formula  symmetry  system  functional  remark  result
ZrSi  Cmcm  off-center Cl on Si's site  RPBE  not checked against measurements  formation energy relative to the most stable Cl site in the extreme Zr-rich limit, where a native defect has zero formation energy 0.00 eV; formation energy relative to the most stable Cl site in the extreme Si-rich limit, where a native defect has zero formation energy 1.16 eV; defect formation energy relative to the lowest-energy Cl site, with chemical potentials halfway between their extremes 0.00 eV
Os2Al3  I4/mmm  chlorine on the aluminum site, Al site with multiplicity 2 and Wyckoff letter a  PBEsol  not checked against measurements  formation energy relative to the most stable Cl site in the extreme Os-rich limit, where a native defect has zero formation energy 1.59 eV; formation energy relative to the most stable Cl site in the extreme Al-rich limit, where a native defect has zero formation energy 2.30 eV; defect formation energy relative to the lowest-energy Cl site, with chemical potentials halfway between their extremes 1.59 eV